Task: estimate the BEEF-vdW result for ScRhCoSi$_2$ [I-4m2, No. 119].
Answer: calculated bandgap 0.0 eV

Q: What does HSE06+D3 give for C$_{16}$H$_4$Br$_4$N$_4$ [P-1, No. 2] (ε$_{biax}$ = +3.6% in the (100) plane, all other strains zero)?
A: The electron effective mass m* is 3.52 mₑ.

Q: What does r2SCAN give for ScFeC2 [Amm2] (+1.6% biaxial strain in the (001) plane, other dimensions held)?
A: The total magnetic moment per atom is 0.4 μB per atom.

Q: What does LDA give for Mg$_6$Co$_4$ZnCdSi$_4$ [Cm, No. 8] (at the lattice parameters of Mg$_6$Ir$_4$ZnCdSi$_4$)?
A: The electronic DOS in a window of about ±0.4 eV centered on the Fermi energy is 0.499 states/eV per atom.

Q: What does MACE-MPA-0 (machine-learned potential) give for LaTiNO$_2$ [Pmma, No. 51]?
A: The enthalpy of formation is -2.8 eV per atom.

Q: What does optPBE-vdW give for NbCrMo$_2$C$_2$N$_2$ [P-3m1, No. 164]?
A: The electronic DOS in a window of about ±0.4 eV centered on the Fermi energy is 0.428 states/eV per atom.

Task: estimate the HLE17 result for Pt$_3$PdNi$_4$ [P4mm, No. 99].
Answer: electronic DOS in a window of about ±0.2 eV centered on the Fermi energy 0.945 states/eV per atom, electron spin polarization in an energy window around E$_F$ -69.57 % and highest spin magnetic moment among all atomic sites 0.828 μ_B

Task: estimate the r²SCAN+D3(BJ) result for C$_4$H$_6$N$_2$Se$_2$Ge [Pmmn, No. 59].
Answer: calculated direct gap E$_g$,dir 3.300 eV